Calculations on gaseous Si(CH3)2(N(CH3)2)(OSiH2OSiH2N(CH3)2) with ωB97X-D3(BJ) yield a dipole moment of 1.41 D.
With scalar-relativistic r2SCAN, we obtain for an isolated neutral I–Bi atom pair (lowest state found, positive when the dipole vector (− to +) points toward Bi) a dipole moment (1.5 Å apart) of -1.59 D, a dipole moment (1.6 Å apart) of -1.61 D, a dipole moment (1.8 Å apart) of -1.44 D, a dipole moment (2 Å apart) of -0.98 D, a dipole moment (2.2 Å apart) of -0.29 D and a dipole moment (2.4 Å apart) of 0.53 D.
Calculations on gaseous RhH(CO)4 with PBE0-D3(BJ) yield a dipole moment of 0.58 D, a HOMO energy of -7.51 eV, a theoretical HOMO-LUMO gap of 6.44 eV, a zero-point energy of 104.8 kJ/mol and a standard entropy at 298 K of 417 J/(mol K).
Calculations on gaseous Ru(C5Me5)2 with PBE0-D3(BJ) yield a dipole moment of 0.00 D, a HOMO energy of -5.50 eV, a theoretical HOMO-LUMO gap of 5.24 eV, a zero-point energy of 1171.5 kJ/mol, a standard entropy at 298 K of 662 J/(mol K) and a harmonic wavenumber of the strongest infrared band of 3034 cm-1.
With scalar-relativistic r2SCAN, we obtain for an isolated pair of neutral N and Fe atoms (lowest electronic state found, positive if the Fe end is positive) a dipole moment (0.125 Å apart) of -0.11 D, a dipole moment (0.15 Å apart) of 0.21 D, a dipole moment (0.2 Å apart) of -1.13 D, a dipole moment (0.25 Å apart) of -0.90 D, a dipole moment (0.3 Å apart) of -1.13 D and a dipole moment (0.35 Å apart) of 0.41 D.
Calculations on gaseous Ni(CO)(N2) (name: carbonyl(dinitrogen)nickel) with ωB97M-V without VV10//ωB97X-D3(BJ) yield a dipole moment of 1.68 D.
Calculations on gaseous Ir(SiCl3)(CO)3 with ωB97X-D3(BJ) yield a dipole moment of 4.03 D.
Calculations on gaseous Hf(NHSi(NH2)3)I3 with ωB97X-D3(BJ) yield a dipole moment of 6.85 D.
Calculations on an isolated neutral F–Cl atom pair (lowest state found, positive when the dipole vector (− to +) points toward Cl) with scalar-relativistic r2SCAN yield a dipole moment (0.35 Å apart) of 1.01 D, a dipole moment (0.4 Å apart) of 1.44 D, a dipole moment (0.45 Å apart) of -0.25 D, a dipole moment (0.5 Å apart) of -2.32 D, a dipole moment (0.6 Å apart) of -4.22 D and a dipole moment (0.7 Å apart) of -4.60 D.
Calculations on gaseous B(NCO)3 (name: tris(isocyanato)borane) with ωB97M-V without VV10//ωB97X-D3(BJ) yield a dipole moment of 0.00 D.
With ωB97X-D3(BJ), we obtain for gaseous Rh(SiH3)(acac)2 (acac: acetylacetonate) a dipole moment of 0.41 D.
Calculations on gaseous TiCl4(thf) (thf: tetrahydrofuran) with PBE0-D3(BJ) yield a dipole moment of 6.11 D, a HOMO energy of -8.53 eV, a theoretical HOMO-LUMO gap of 5.27 eV, a zero-point energy of 329.2 kJ/mol, a standard entropy at 298 K of 487 J/(mol K) and a harmonic wavenumber of the strongest infrared band of 435 cm-1.
Calculations on gaseous Ir(OAc) (name: (acetato)iridium) with ωB97M-V without VV10//ωB97X-D3(BJ) (remark: a ground state's spin is unsure) yield a dipole moment of 0.26 D.
With ωB97M-V without VV10//ωB97X-D3(BJ), we obtain for gaseous AlCl(NCO) (name: chloro(isocyanato)aluminium) a dipole moment of 2.01 D.
With scalar-relativistic r2SCAN, we obtain for an isolated pair of neutral V and Ag atoms (lowest electronic state found, positive if the Ag end is positive) a dipole moment (1.2 Å apart) of -3.69 D, a dipole moment (1.3 Å apart) of -1.79 D, a dipole moment (1.4 Å apart) of -1.28 D, a dipole moment (1.5 Å apart) of -1.21 D, a dipole moment (1.6 Å apart) of -1.38 D and a dipole moment (1.8 Å apart) of -1.58 D.
Calculations on gaseous AlMe2(CH2tBu) with PBE0-D3(BJ) yield a dipole moment of 0.06 D, a HOMO energy of -7.12 eV, a theoretical HOMO-LUMO gap of 6.69 eV, a zero-point energy of 575.8 kJ/mol, a standard entropy at 298 K of 465 J/(mol K) and a harmonic wavenumber of the strongest infrared band of 706 cm-1.
Calculations on gaseous IrH(CH2CHCHCH2) with ωB97X-D3(BJ) yield a dipole moment of 2.57 D.
Calculations on an isolated neutral F–Ru atom pair (lowest state found, positive when the dipole vector (− to +) points toward Ru) with scalar-relativistic r2SCAN yield a dipole moment (0.5 Å apart) of -0.66 D, a dipole moment (0.6 Å apart) of -1.75 D, a dipole moment (0.7 Å apart) of -2.33 D, a dipole moment (0.8 Å apart) of -2.94 D, a dipole moment (0.9 Å apart) of -3.50 D and a dipole moment (1 Å apart) of -3.66 D.
Calculations on gaseous Fe(C5H5)2 (from the crystal with space group P21/c, 2 formula units per primitive cell) with rev-vdW-DF2 yield a dipole moment of 0.00 D, a lowest harmonic wavenumber of 47 cm-1 and a mean Fe-C bond length of 2.033 Å.
With PBE0-D3(BJ), we obtain for gaseous Ti(NH2)(NMe2)3 a dipole moment of 0.40 D, a HOMO energy of -5.87 eV, a theoretical HOMO-LUMO gap of 5.51 eV, a zero-point energy of 706.4 kJ/mol, a standard entropy at 298 K of 564 J/(mol K) and a harmonic wavenumber of the strongest infrared band of 2967 cm-1.
With scalar-relativistic r2SCAN, we obtain for an isolated neutral Ti–Ba atom pair (lowest state found, positive when the dipole vector (− to +) points toward Ba) a dipole moment (2.2 Å apart) of 4.18 D, a dipole moment (2.4 Å apart) of 4.05 D and a dipole moment (2.6 Å apart) of 5.05 D.
Calculations on gaseous Ga(C11H13N2O)(Me)2 (C11H13N2O has SMILES CC([O-])=CC(C)=NCc1ccccn1) (from the crystal with space group Pnma, 4 formula units per primitive cell, hypothetical packing copied from the Al analogue) with rev-vdW-DF2 yield a dipole moment of 5.92 D, a mean Ga-O bond length of 2.061 Å, a mean Ga-N bond length of 2.221 Å and a mean Ga-C bond length of 1.978 Å.
With rev-vdW-DF2, we obtain for gaseous IrC10H17O, the monomer of Ir2(cod)2(OEt)2 (from the crystal with space group P2/c, 2 formula units per primitive cell) a dipole moment of 2.15 D.
Calculations on an isolated neutral Be–Ar atom pair (lowest state found, positive when the dipole vector (− to +) points toward Ar) with scalar-relativistic r2SCAN yield a dipole moment (1.3 Å apart) of 5.93 D, a dipole moment (1.4 Å apart) of 5.96 D, a dipole moment (1.5 Å apart) of 5.90 D, a dipole moment (1.6 Å apart) of 5.74 D, a dipole moment (1.8 Å apart) of 5.09 D and a dipole moment (2 Å apart) of 4.17 D.
With ωB97M-V without VV10//ωB97X-D3(BJ), we obtain for gaseous In(hmds) (name: (bis(trimethylsilyl)amido)indium) a dipole moment of 0.86 D.
Calculations on gaseous MnCl2 (name: manganese dichloride) with ωB97M-V without VV10//ωB97X-D3(BJ) yield a dipole moment of 0.00 D.
With scalar-relativistic r2SCAN, we obtain for an isolated neutral Zr–La atom pair (lowest state found, positive when the dipole vector (− to +) points toward La) a dipole moment (2.4 Å apart) of 3.36 D.
Calculations on gaseous CoCp2 with ωB97X-D3(BJ) yield a dipole moment of 0.00 D.
With ωB97X-D3(BJ), we obtain for gaseous SiF(CH3)3 a dipole moment of 1.90 D.
With ωB97M-V without VV10//ωB97X-D3(BJ), we obtain for gaseous Cu(CO) (name: carbonylcopper) a dipole moment of 1.27 D.
With ωB97X-D3(BJ), we obtain for gaseous Rh(SiH2Cl)(C2H4)(acac)Cl (acac: acetylacetonate) a dipole moment of 4.12 D.
With scalar-relativistic r2SCAN, we obtain for an isolated neutral Cu–Tc atom pair (lowest state found, positive when the dipole vector (− to +) points toward Tc) a dipole moment (0.3 Å apart) of -0.35 D, a dipole moment (0.35 Å apart) of 0.61 D, a dipole moment (0.4 Å apart) of 5.09 D, a dipole moment (0.45 Å apart) of 4.54 D, a dipole moment (0.5 Å apart) of 2.89 D and a dipole moment (0.6 Å apart) of 3.28 D.